Computed values

We ran PBEsol on Fe13Ge3 (space group Pm-3m) (+1.5% uniaxial strain along [111]) and found that its magnetization M is 1.56 Bohr magnetons per atom.

When Ti4CoCu8Al3 (space group P4/mmm) (at 16 GPa) is calculated with PBEsol, the magnetization M is 0.16 Bohr magnetons per atom.

When NdS3 (space group Cmcm, No. 63) is calculated with rev-vdW-DF2, the magnetization M is 0.72 Bohr magnetons per atom.

We ran rSCAN on BaCo2F6 (space group P-31m, No. 162) and found that its magnetization M is 0.67 Bohr magnetons per atom.

We ran PBEsol on Li4NiN2 (space group Immm, No. 71) (remark: not the ground state) and found that its magnetization M is 0.26 Bohr magnetons per atom.

We ran r2SCAN on NaGdSe2 (space group R-3m, No. 166) and found that its magnetization M is 1.75 Bohr magnetons per atom.

We ran TASK on Pb3ZrTiRuO9 (space group Amm2, No. 38) ((100) in-plane biaxial strain of +2.4%) and found that its magnetization M is 0.13 Bohr magnetons per atom.

When Co3Pt (space group P-6m2, No. 187) is calculated with PBEsol, the magnetization M is 1.34 Bohr magnetons per atom.

When PbVS3 (space group Cmc2_1, No. 36) is calculated with r2SCAN, the magnetization M is 0.20 Bohr magnetons per atom.

When Cu4Ni2SiGeO10 (space group Cm, No. 8) (+2.25% uniaxial strain parallel to [001]) is calculated with r2SCAN (remark: doubtful: two programs disagree under PBEsol), the magnetization M is 0.44 Bohr magnetons per atom.

When Mn3Ge (space group Pm-3m) (+1.5% uniaxial strain along [001]) is calculated with WC, the magnetization M is 1.25 Bohr magnetons per atom. Experiment gives unstrained Mn3Ge (D0_22, I4/mmm) a saturation moment per atom of 0.23 μB (298 K, composition Mn3.4Ge).

We ran PBEsol on Mn3P (space group I-4, No. 82) (-0.8% uniaxial strain parallel to [001]) and found that its magnetization M is 0.22 Bohr magnetons per atom.